Calculated properties

zinc blende copper monobromide(110) slab, 10.1 Å slab by revPBE => ionization potential 4.36 eV
WSSe (R3m), sheet, 2 layers thick by DFT (LDA) (remark: doubtful) => ionization potential 5.85 eV
ScCdInO<sub>4</sub>(11-20) slab (R3m), 6.8 Å slab by DFT-PBE => ionization potential 5.35 eV
Rb<sub>3</sub>Bi(0001) slab (P6<sub>3</sub>/mmc), 11.6 Å slab by WC => ionization potential 1.43 eV
α-SnO (P4/nmm), sheet, 1 layer by rev-vdW-DF2 => ionization potential 5.60 eV [experimental value: SnO (P4/nmm): ionisation energy = 4.65 eV (film, p-type, measured in air, photoelectron spectroscopy in air)]
KFeCl3 (Pnma), (001) surface, 7.1 Å film by DFT-PBEsol => ionization potential 3.94 eV
orthorhombic plumbous fluoride(010) slab, 9.6 Å slab by LAK => ionization potential 6.34 eV
sodium orthothiostannate(001) slab (P-42<sub>1</sub>c), 3.5 Å slab by WC => ionization potential 5.44 eV
BN, sheet by r²SCANh => ionization potential 6.48 eV
Al2AsSb (P3m1), (11-20) surface, 12.5 Å film by DFT-PBEsol => ionization potential 4.95 eV
GST-124 (R3m), sheet, 2 layers thick by DFT-r2SCAN (remark: doubtful) => ionization potential 4.18 eV
NaSi<sub>2</sub>N<sub>3</sub>(110) slab (Cmc2<sub>1</sub>), 9.5 Å slab by HSE06@PBE => ionization potential 5.37 eV
gallium monoselenide, sheet by PBE+D3 => ionization potential 5.67 eV
GaInPSb (R3m), (11-20) surface, 6.4 Å film by DFT-PBEsol => ionization potential 4.90 eV
berndtite (stannic sulfide) (P-3m1), sheet, 1L by DFT (LDA) => ionization potential 6.95 eV [experimental value: SnS2 (P-3m1): ionisation energy = 6.44 eV (single crystal, 300 K, slight surface contamination, possible band bending, XPS)]
ordered Ge<sub>0.5</sub>Si<sub>0.5</sub>O<sub>2</sub>(100) slab (Pmn2<sub>1</sub>), 4.1 Å slab by PBE0@PBE => ionization potential 8.89 eV